hexagonal close-packed Ru, -1.5% uniaxial strain along [11-20]
functional: EAM (force field)
lowest ω_opt(Γ) (< 0 if imaginary): 145.2 cm⁻¹

tetragonal RuCu8 (space group I4/mmm, no. 139)
functional: GFN1-xTB (tight binding)
lowest ω_opt(Γ) (< 0 if imaginary): 76.50 cm⁻¹

Ti4InGeC2 (space group P-6m2)
functional: PET-MAD-S 1.6 (machine-learned potential)
lowest ω_opt(Γ) (< 0 if imaginary): 77.82 cm⁻¹

rhombohedral Cd2Mg2ZnSe5 (space group R3m, no. 160)
functional: PET-MAD-S 1.6 (machine-learned potential)
lowest ω_opt(Γ) (< 0 if imaginary): 28.37 cm⁻¹